Computed values

1. (10-10) Cd5ZnTe6 surface (space group P31m, No. 157), 20.4 Å thin film: MACE-MPA-0 (machine-learned potential) surface energy 0.15 J/m^2